Mg2ZnCd3S2Se4 (space group P1) | r²SCAN+SOC (remark: doubtful: it includes the strain energy of another functional's geometry) | ΔE_f: -1.05 eV/atom
SrCuGe3 (space group I4mm) | r2SCAN | density of states within about 0.2 eV of the Fermi energy: 0.211 states/eV per atom